DFT results

transition-state theory on r2SCAN+rVV10 predicts that the reaction O-H* + MoO2Cl2 → O-MoO2Cl* + HCl at a full inhibitor layer of bis(dimethylamino)dimethylsilane (bound by SiMe2(NMe2)2 + H* → SiC4H12N* + C2H7N; 0.7 per nm²) on methylated amorphous SiO2 as a model for SiOCH, with 2.8 Si–CH3 nm⁻² and 1.4 OH nm⁻² (A = 1.45 nm², P = 10 Pa) (remark: not checked against measurements; one patch of a glass that a learned potential made; the slab may have a lower form; with estimated vibrations) has a log10(k_des/s⁻¹) of the gaseous product at 400 °C of 13.0 and a log10 of the reaction probability at 400 °C of -8.8.